Simulation summary

crystal	symmetry	case	method	remark	result
Mg6La2Si3	P31m	neutral Mg vacancy (7-fold site), 66-atom supercell	DFT (r2SCAN)	-	average outward movement of the atoms coordinating the defect site -0.046 Å; maximum host-atom displacement 0.132 Å
L21 VCo2Ga	-	(110) facet, 6.0 Å thin film	DFT (r2SCAN)	doubtful	magnetization M 0.18 μB per atom
Fe3RhCo2	P4/mmm	-	PET-OMat-S (machine-learned potential)	-	compression modulus 173 GPa
Sn3Te	P4/mmm	-	SCAN+rVV10	-	D(E) averaged from about 0.4 eV below to about 0.4 eV above EF 0.441 states/eV per atom
ordered Hf0.5Ti0.5C	-	slab model of the (100) surface, ~10 Å thick ({110} of the parent cubic lattice), outermost Ti replaced by Cr	hybrid DFT (HSE06)	-	calculated bandgap energy 0.00 eV
MnCu4S5	I-4	(100) surface, 4.0 Å film	MACE-MPA-0 (machine-learned potential)	-	E_surf 0.30 J m⁻²
Ca3CuGa3Sn2	P-62m	-	DFT (r2SCAN)	-	volume 22.7 Å3/atom
Pt5Ga3	Pbam	-	hybrid DFT (HSE06)	-	calculated bandgap energy 0.00 eV
AgCu3In	P-1	-	DFT (PBEsol)	-	elastic Debye temperature θD 262.5 K
Pt3Ni2CuAl6	P2/m	Au atom occupying a Ni lattice site, 1-in-4 replacement	DFT-LDA	-	D(E) averaged from about 0.4 eV below to about 0.4 eV above EF 0.301 states/eV per atom
Bi4Ta2O11	P-1	Zn atom occupying a Bi lattice site (site 3 of 4), 1-in-8 replacement	optB88-vdW	doubtful: it includes the strain energy of another functional's geometry	substitutional energy 1.30 eV
Li4S3OH4	Pm	-	DFT (r2SCAN)	doubtful: the cell and its end members may not have kept one structure	energy of mixing ΔE_mix (reference states: LiOH and LiSH, both in space group Ama2) 23.84 meV/atom